When a nanosheet of Ni3MgF8 (R-3m) (layer count 2) is calculated with vdW-DF, the maximum spin magnetic moment on a single atom is 1.682 μ_B.